DFT results

Task: estimate the harmonic transition-state theory on rev-vdW-DF2 result for the elementary step CHCCHCHCHCCH* + O* → CHCCHCHCHCC* + OH* on Rh(100) (remark: this method missed its lab check on barriers).
Answer: log10 of the forward rate constant in s⁻¹ (200 °C, per site at unit coverages) -0.2, log10 of the forward rate constant in s⁻¹ (300 °C, per site at unit coverages) 2.1, log10 of the forward rate constant in s⁻¹ (400 °C, per site at unit coverages) 3.7 and log10 of the backward rate constant in s⁻¹ (300 °C, per site at unit coverages) 4.0

Task: estimate the harmonic transition-state theory on rev-vdW-DF2 result for the reaction HI* → H* + I* on Ru(0001) precovered with 2.9 tmm per nm² (1.02 nm² cell, tmm: trimethylenemethane) (remark: this method missed its lab check on clean surfaces' barriers).
Answer: log10 of the forward rate constant in s⁻¹ (200 °C) 10.1, log10 of the forward rate constant in s⁻¹ (300 °C) 10.3, log10 of the forward rate constant in s⁻¹ (400 °C) 10.5 and log10 of the backward rate constant in s⁻¹ (300 °C, per site at unit coverages) -7.7

Q: What does harmonic transition-state theory on optB88-vdW//rev-vdW-DF2 give for Mo(CH$_{2}$CHCHCH$_{2}$)$_{3}$* → Mo(CH$_{2}$CHCHCH$_{2}$)$_{2}$* + CH$_{2}$CHCHCH$_{2}$* on Mo(110) precovered with 11.4 O atoms/nm² (A = 1.75 nm²) (remark: the same calculation in rev-vdW-DF2 missed its lab check on clean surfaces' barriers; the layer has a lower arrangement that the search missed; the barrier may be far too high, as the path may not begin at the reactant's lowest pose; the layer rearranges into a higher form than its reference, and a lower one may exist; only an estimate, as no saddle converged; may be too fast, as any rise to the separated fragments isn't counted)?
A: The log10 of the forward rate constant in s⁻¹ (200 °C) is -7.7, the log10 of the forward rate constant in s⁻¹ (300 °C) is -4.0 and the log10 of the forward rate constant in s⁻¹ (400 °C) is -1.4.